Computed values

Formula & System & Method & Remark & log10 of the upper limit to the high-pressure-limit rate constant (s⁻¹) at 200 °C & log10 of the upper limit to the high-pressure-limit rate constant (s⁻¹) at 300 °C & log10 of the upper limit to the high-pressure-limit rate constant (s⁻¹) at 400 °C \\
\hline
the gas-phase reaction [AlH2(SMe)]2 → 2 AlH2(SMe) & - & a collision-limit estimate on r2SCAN-D4//PBE0-D3(BJ) & not checked against measurements & -1.5 & 2.2 & 4.7 \\
the gas-phase reaction Re(SiH3)(CO)5 → Re(CO)5 + SiH3 & - & a collision-limit estimate on CCSD(T)//PBE0-D3(BJ) & not checked against measurements & -13.5 & -7.8 & -3.9 \\
gas-phase reaction PMe2(NCO) → PMe2 + NCO & - & a collision-limit estimate on PBE0-D3(BJ) & not checked against measurements & -22.6 & -15.5 & -10.4 \\
gas-phase reaction InF3(OH2) → InF3 + H2O & - & a collision-limit estimate on ωB97M-V//PBE0-D3(BJ) & not checked against measurements & 5.8 & 7.6 & 8.9 \\
gas-phase reaction ZnMe(CH2tBu) → ZnMe + CH2tBu & - & a collision-limit estimate on r2SCAN-D4//PBE0-D3(BJ) & not checked against measurements & -11.1 & -5.9 & -2.1 \\
the gas-phase reaction GeF2(OH)2 → GeF(OH)2 + F & - & a collision-limit estimate on CCSD(T)//PBE0-D3(BJ) & not checked against measurements & -41.8 & -31.5 & -24.3 \\
gas-phase reaction YCl3(NHMe2) → YCl3 + HNMe2 & - & a collision-limit estimate on CCSD(T)//PBE0-D3(BJ) & not checked against measurements & -0.4 & 2.8 & 5.1 \\
gas-phase reaction ZrF4(OMe2) → ZrF4 + Me2O & - & a collision-limit estimate on CCSD(T)//PBE0-D3(BJ) & not checked against measurements & 7.6 & 9.3 & 10.4 \\
gas-phase reaction InMe2(CF3) → InMe(CF3) + Me & - & a collision-limit estimate on CCSD(T)//PBE0-D3(BJ) & not checked against measurements & -12.1 & -6.9 & -3.3 \\
gas-phase reaction AlH2(NMe2) → AlH(NMe2) + H & - & a collision-limit estimate on CCSD(T)//PBE0-D3(BJ) & not checked against measurements & -22.8 & -15.8 & -10.9 \\
gas-phase reaction SiF3Br → SiF2Br + F & - & a collision-limit estimate on r2SCAN-D4//PBE0-D3(BJ) & not checked against measurements & -53.1 & -40.7 & -32.0 \\
gas-phase reaction WBr6 → WBr5 + Br & - & a collision-limit estimate on r2SCAN-D4//PBE0-D3(BJ) & not checked against measurements; spin-orbit coupling is treated only roughly & -0.1 & 3.0 & 5.1 \\
gas-phase reaction LaCp2(NH2) → LaCp2 + NH2 & - & a collision-limit estimate on r2SCAN-D4//PBE0-D3(BJ) & not checked against measurements & -24.7 & -17.5 & -12.5 \\
gas-phase reaction SnCl3(OSiMe3) → SnCl3 + OSiMe3 & - & a collision-limit estimate on r2SCAN-D4//PBE0-D3(BJ) & not checked against measurements & -19.4 & -12.6 & -7.8 \\
gas-phase reaction BHF2 → BHF + F & - & a collision-limit estimate on r2SCAN-D4//PBE0-D3(BJ) & not checked against measurements & -60.3 & -46.7 & -37.2 \\
the gas-phase reaction MnCp(CO)2(OH2) → MnCp(CO)(OH2) + CO & - & a collision-limit estimate on PBE0-D3(BJ) & not checked against measurements; a ground state's spin is unsure & 7.1 & 9.5 & 11.3 \\
gas-phase reaction WO(OMe)4 → WO(OMe)3 + OMe & - & a collision-limit estimate on r2SCAN-D4//PBE0-D3(BJ) & not checked against measurements & -20.7 & -13.7 & -8.8 \\
gas-phase reaction SnF4(py) → SnF4 + pyridine & py: pyridine & a collision-limit estimate on CCSD(T)//PBE0-D3(BJ) & not checked against measurements & 4.0 & 6.5 & 8.2 \\
the gas-phase reaction GeCl3(SH) → GeCl3 + SH & - & a collision-limit estimate on ωB97M(2)//PBE0-D3(BJ) & not checked against measurements & -16.8 & -10.8 & -6.6 \\
gas-phase reaction IrCp(chd) → IrCp + chd & chd: 1,3-cyclohexadiene & a collision-limit estimate on r2SCAN-D4//PBE0-D3(BJ) & not checked against measurements & -29.5 & -20.7 & -14.6 \\
gas-phase reaction ZnCl(OiPr) → Zn(OiPr) + Cl & - & a collision-limit estimate on ωB97M-V//PBE0-D3(BJ) & not checked against measurements & -31.8 & -23.3 & -17.3 \\
the gas-phase reaction GaH2(OSiMe3) → GaH2 + OSiMe3 & - & a collision-limit estimate on ωB97M(2)//PBE0-D3(BJ) & not checked against measurements & -33.7 & -24.6 & -18.2 \\
gas-phase reaction Ru(chd)(CO)3 → Ru(chd)(CO)2 + CO & chd: 1,3-cyclohexadiene & a collision-limit estimate on ωB97M(2)//PBE0-D3(BJ) & not checked against measurements & -0.6 & 2.7 & 5.0 \\
gas-phase reaction [Sc(SiH3)3]2 → 2 Sc(SiH3)3 & - & a collision-limit estimate on ωB97M(2)//PBE0-D3(BJ) & not checked against measurements & -16.8 & -9.8 & -5.0 \\